Simulation summary

| formula | space group | system | measured | theory | remark | result |
|---|---|---|---|---|---|---|
| tetragonal Nb5AlSn2 | I4/mcm, No. 140 | - | - | DFT-PBEsol | - | bulk modulus 169 GPa |
| hexagonal SrCuP | P-6m2, No. 187 | neutral Cu on the P site (CuP), 24-atom host supercell | - | DFT-HSE06 | - | density of states within about 0.4 eV of the Fermi level 0.274 states/eV per atom |
| orthorhombic RuNi5(010) slab | Pmmn, No. 59 | thickness t = 11.2 Å | - | DFT-r2SCAN | - | density of states within about 0.2 eV of the Fermi level 0.944 states/eV per atom; spin polarisation near the Fermi level -51.85 %; largest spin moment on one atom 1.526 μB |
| ZrVSe4 | P2/m | - | - | DFT (LDA) | - | volume 20.9 Å³ per atom |
| YIrBi | P-62m | (10-10) surface, 13.1 Å film | - | vdW-DF-cx | - | density of states within about 0.2 eV of the Fermi level 0.565 states/eV per atom |
| LaTaSi3 | - | (11-20) film, about 9 Å thick (on the ordered crystal's own axes) | - | DFT-r2SCAN | - | calculated band gap 0.00 eV |
| tetragonal RbMnCl2Br | I4/mcm, No. 140 | neutral Br-site vacancy (VBr), 30-atom host supercell | - | LDA+U | doubtful | net spin moment of the cell 0.009 μB; largest spin moment on one atom 4.497 μB |
| tetragonal CoPtNi3(110) slab | I4mm, No. 107 | thickness t = 5.5 Å | - | EAM (force field) | - | surface energy 2.18 J/m² |
| cubic Y2O3 | Ia-3 | Ru substituting for Y (site 1 of 2), 1 in 16 | - | optB88-vdW | doubtful: it includes the strain energy of another functional's geometry | substitution energy 8.53 eV |
| rhombohedral TiTa2Ru4Al(11-20) slab | R-3m, No. 166 | thickness t = 6.5 Å | - | DFT-PBEsol | - | density of states within about 0.2 eV of the Fermi level 0.785 states/eV per atom |
| orthorhombic CaCuO2(001) slab | Cmcm, No. 63 | thickness t = 5.7 Å | bulk CaCuO2 (P4/mmm): band gap 1.5 eV | DFT-r2SCAN | - | calculated band gap 0.00 eV |
| CuAu-ordered copper indium disulfide | - | Pb replacing In (PbIn), 1 of 8 replaced | - | r2SCAN+rVV10 | - | substitution energy 1.52 eV |
| NiCuIn3 | P3m1 | Zn substituting for In (next to 3 Cu, 6 In and 2 Ni), 1 in 18 | - | DFT-PBEsol | - | density of states within about 0.4 eV of the Fermi level 0.251 states/eV per atom |
| tetragonal RhPt3 | P4/mmm, No. 123 | - | - | DFT-PBEsol | - | volume 14.7 Å³ per atom |
| Au2InSn3 | P-6m2 | neutral Sn-on-In antisite, 36-atom cell, from the pure elements | - | WC | doubtful: it includes the strain energy of another functional's geometry | formation energy -0.14 eV |
| rhombohedral W6Ag | R-3, No. 148 | - | - | DFT-PBEsol | - | volume 15.8 Å³ per atom |
| orthorhombic NbW2Mo(010) slab | Immm, No. 71 | thickness t = 9.0 Å | - | MACE-MPA-0 (machine-learned potential) | - | surface energy 2.92 J/m² |
| triclinic HfTiSnS6 | P1, No. 1 | - | - | r2SCAN+D3(BJ) | - | calculated band gap 0.76 eV |
| orthorhombic VCu | Pmma, No. 51 | - | - | DFT-r2SCAN | - | density of states within about 0.4 eV of the Fermi level 0.818 states/eV per atom |
| HfMoFe4 | F-43m | Sc substituting for Hf, 1 in 4 | - | DFT-PBEsol | - | density of states within about 0.4 eV of the Fermi level 1.385 states/eV per atom; spin polarisation near the Fermi level -2.74 %; largest spin moment on one atom 1.251 μB |
| monoclinic Lu2Ge2O7 (lutetium digermanate) | C2/m, No. 12 | (110) slab, thickness t = 5.4 Å | - | DFT-HSE06 | - | calculated band gap 5.00 eV |
| tetragonal LaRuFeP2 | I-4m2, No. 119 | - | - | DFT-HSE06 | - | density of states within about 0.2 eV of the Fermi level 0.450 states/eV per atom |
| tetragonal CePd2Si2 | I4/mmm, No. 139 | - | - | HISS | - | net magnetic moment 0.20 μB per atom |
| cubic AgInBi | F-43m, No. 216 | - | - | r2SCAN+SOC | - | volume 27.3 Å³ per atom |